Simulation summary

monoclinic B1 Li6 N3 (Cm) was studied in r2SCAN, where its net magnetization equals 0.00 μB/atom.
Within r2SCAN+U, triclinic Cr1 O6 V5 (P-1) is found to have a net magnetization of 0.00 μB/atom.
Within r2SCAN+U, cubic Ag1 Ce1 F6 Rb2 (Fm-3m) (remark: the magnetic order is undecided) is found to have a net magnetization of 0.10 μB/atom.
Within r2SCAN, cubic Au1 In1 Pb1 (F-43m) is found to have a net magnetization of 0.00 μB/atom.
cubic Co4 Nb1 V1 (F-43m) was studied in LDA, where its net magnetization equals 0.00 μB/atom.
CsBaGa2Sn2 (P63/mmc) was studied in r2SCAN, where its net magnetization equals 0.00 μB/atom.
thiospinel Co<sub>2</sub>MnS<sub>4</sub> was studied in PBE, where its net magnetization equals 0.00 μB/atom.
tetragonal Mn1 O2 Sb2 Sr2 Zn2 (I4/mmm) was studied in r2SCAN, where its net magnetization equals 0.00 μB/atom.